MoWCaSrO$_{8}$ (#82) was studied in HSE06 (remark: without LO-TO splitting), where its highest-frequency Γ mode without LO–TO splitting equals 948 cm^-1.
Within PBEsol, InY$_{2}$ (#194) (+2.4% [1$\bar{1}$00] uniaxial strain, lateral dimensions fixed) (remark: without LO-TO splitting) is found to have a highest-frequency Γ mode without LO–TO splitting of 161 cm^-1.
InPt$_{2}$Al (#63) was studied in SevenNet-0 (machine-learned potential) (remark: without LO-TO splitting), where its highest-frequency Γ mode without LO–TO splitting equals 331 cm^-1.
Within PET-MAD-S 1.6 (machine-learned potential), IrSiTe (#14) (remark: without LO-TO splitting) is found to have a highest-frequency Γ mode without LO–TO splitting of 474 cm^-1.